## amorphous Al₂O₃ (7.2 OH/nm²) after the reaction O-H* + Ru(PhEt)(Et-chd) → O-Ru(PhEt)(Et-chd·H)*, reaction Ru(PhEt)(Et-chd·H)* + H2 → RuH(PhEt)* + Et-chd·H2, 1.11 nm² cell
HSE06-D3(BJ)//r2SCAN+rVV10 results
remark: not checked against measurements; a higher saddle may lie on the way; a lower path may exist; its electronic state is in doubt; one patch of a glass that a learned potential made; the slab has a lower form
transition-state energy relative to the adsorbed state: 1.52 eV
saddle-point energy relative to the isolated reactants: 1.39 eV

## a-InGaZnO₄ (low density, 5.24 g/cc), In atom (with a share of the trapped electrons; neighbours O at 2.11, 2.15, 2.29 and 2.42 Å; nearest metal Zn at 2.61 Å; 2.18 Å from the defect) at an O vacancy holding one H (charge -1; as H on metal; the missing O was bonded to 1 In, 1 Ga and 1 Zn; nearest metals Zn at 1.5 Å, Ga at 1.9 Å, In at 2.2 Å, Zn at 2.7 Å and In at 3.1 Å)
DFT-r2SCAN results
remark: such values missed their lab check, which had only other elements; a learned potential made the glass; metals trap two of the electrons, and in HSE06 such forms are almost never as stable as charge +1
¹¹⁵In quadrupolar coupling constant C_Q: -396 MHz
EFG asymmetry parameter η: 0.30

## Cu₂O(100) with 5.6 bridging OH/nm² (model of native copper oxide), reaction C4H9S* → C4H8 + SH* at a full inhibitor layer of butanethiol (bound by BuSH + OH* → C4H9S* + H2O; 5.6 per nm²), 1.43 nm² cell
transition-state theory on r2SCAN+rVV10 results
remark: this method missed its lab check on layers' densities and losses
250 °C desorption rate constant of the gaseous product, as log10(k/s⁻¹): 12.3

## silver (Ag) [Fm-3m], substrate-free layer, 0.73 nm thick, parallel to the (110) plane, 5 atomic layers, 300 K, current along [1-10]
RPBE on rescaled r2SCAN geometries results
remark: not checked against measurements
ballistic electrical conductance per unit transverse length: 8.61 G₀/nm
ballistic conductance per unit area: 0.897 ×10¹⁵ S/m²
per-area ballistic conductance ratio (G/A)/(G/A)_bulk: 1.03
(σ/τ)/(σ/τ)_bulk at equal constant τ: 1.03

## non-crystalline SiO₂ with 4.1 surface OH groups per square nanometer, reaction O-H* + RuO4 → O-RuO3(OH)* at a full inhibitor layer of (dimethylamino)trimethylsilane (bound by SiMe3(NMe2) + H* → SiC3H9* + C2H7N; 2.8 per nm²), 1.45 nm² cell
r2SCAN+rVV10 results
remark: one patch of a glass that a learned potential made; the slab has a lower form
shorter of the two reacting H-O distances at the TS: 1.10 Å
longer active H-O distance in the transition state: 1.37 Å
Ru–O distance of the forming or breaking bond in the activated complex: 2.19 Å

## otherwise clean Si(001)-2×1, band of the Ge-H stretch of GeH bonded to three Si (one mode per cell) at the reacting site before the step Cl* + H* → HCl(g) (at the two atoms of one dimer (Si-Cl and Ge-H)), 2.4 nm² cell
r2SCAN+rVV10 results
remark: not checked against measurements; this method's intensities are noisy on Si and Ge, and weak ones by twofold or more
IR intensity per cell with the field normal to the surface: 18 km/mol

## polar orthorhombic Hf₀.₅Zr₀.₅O₂ (space group Pca2_1) with 12.5% of the cations replaced by In and 12.5% by Ta, stress-free, one quasi-random Hf12Zr12In4Ta4O64 cell
DFT-HSE06 results
remark: not checked against measurements
cell length a: 5.268 Å
lattice parameter b: 5.030 Å
lattice constant c: 5.073 Å

## hydroxylated monoclinic HfO2(-111), with 2.3 terminal OH and 2.3 bridging OH per nm², N atom (in C6H18N3Zr; bonded to 2 C and Zr, and to Hf of the surface; one of 2 alike) of reacted Zr(NMe2)4 (split into C6H18N3Zr (on Hf and O) and C2H7N (with H from the slab, with no bond to the surface)), coverage 0.76 per nm²
r2SCAN+rVV10 results
remark: other products may be lower
N–C bond length: 1.47 Å
N–Zr bond length: 2.19 Å
bond length between adsorbate N and surface Hf: 2.35 Å
height above the topmost non-hydrogen atom of the adsorbate-free surface: 0.6 Å

## clean Ru(0001) surface, reaction RuO4 → RuO3* + O* at a full inhibitor layer of benzotriazole (bound by benzotriazole → C6H5N3*; 1.9 per nm²), less one molecule per cell,, 1.57 nm² cell, gas at 10 Pa
transition-state theory on rev-vdW-DF2//r2SCAN+rVV10 results
remark: not checked against measurements; from a constrained structure, not a true saddle; its electronic state is in doubt; with estimated vibrations
log10(r_net / s⁻¹) per site at 150 °C, competing reactions neglected: 4.3
log10(r_net / s⁻¹) per site at 250 °C, competing reactions neglected: 4.2
log10(r_net / s⁻¹) per site at 350 °C, competing reactions neglected: 4.1

## interstitial La impurity in hydrogenated silicon nitride dielectric (amorphous SiN:H, [H] = 20 at.%), mean over cells' lowest sites
DD-PBE0 on r2SCAN geometries results
remark: not checked against measurements; the glass is a bond-switching model; the guest binds to a flaw of the glass in some cells
transition level (+3/+1) above Ev: 2.01 eV

## a-In–Ga–Zn–O with cation ratio In:Ga:Zn = 2:1:2, Zn atom (bonded to 4 O; 2.59 Å from the defect) at interstitial H (charge -1; as a hydroxyl; nearest metals Zn at 2.6 Å, In at 2.7 Å, In at 2.7 Å, Zn at 2.9 Å and In at 2.9 Å)
HSE06 on r2SCAN geometries results
remark: such values missed their lab check; a learned potential made the glass; it may ionize in a larger cell; metals trap two of the electrons, and in HSE06 such forms are almost never as stable as charge +1
C_Q(⁶⁷Zn): 31.5 MHz

## NH₂/NH-terminated amorphous Si₃N₄ (4.3 NH₂/nm², 4.3 NH/nm²), reaction N-H* + Ru(EtCp)2 → N-Ru(EtCp)* + EtCpH (Ru(EtCp)2 = bis(ethylcyclopentadienyl)ruthenium) at a full inhibitor layer of 1,2,4-triazole (bound by triazole + NH2* → C2H2N3* + NH3; 3.4 per nm²), 1.16 nm² cell, gas at 10 Pa
transition-state theory on r2SCAN+rVV10 results
remark: not checked against measurements; its edge-sharing tetrahedra may be unusually reactive; one patch of a glass that a learned potential made; the slab has a lower form; with estimated vibrations
activation energy for reaction out of the adsorbed state from the Arrhenius equation at 250 °C: 3.10 eV
log10 of the attempt frequency for reaction from the adsorbed state in s⁻¹ at 250 °C: 12.9
log10 k_fwd (k_fwd in s⁻¹, adsorbed reactant) at 250 °C: -16.9
log10 of the backward rate constant (s⁻¹) at 250 °C: 2.7
Arrhenius activation energy for product desorption into the gas phase at 250 °C: 0.81 eV
log10 of the attempt frequency for desorption of the volatile product in s⁻¹ at 250 °C: 18.4